{"formula": "Ga2Si2O7", "sg": "C2/m", "xc": "DFT-PBEsol", "mean electronic relative permittivity": 3.499, "long-wavelength refractive index (mean over directions)": 1.871}
{"formula": "In3P2Sb", "sg": "I-4m2", "case": "at 3 GPa", "xc": "DFT-PBEsol", "lowest optical phonon at the zone centre (negative if imaginary) [cm⁻¹]": 34.85, "mean lattice thermal conductivity at 300 K [W/(m K)]": 9.334, "lattice thermal conductivity across the c axis at 300 K [W/(m K)]": 11.04, "mean lattice thermal conductivity at 300 K with a single isotope of each element [W/(m K)]": 9.360}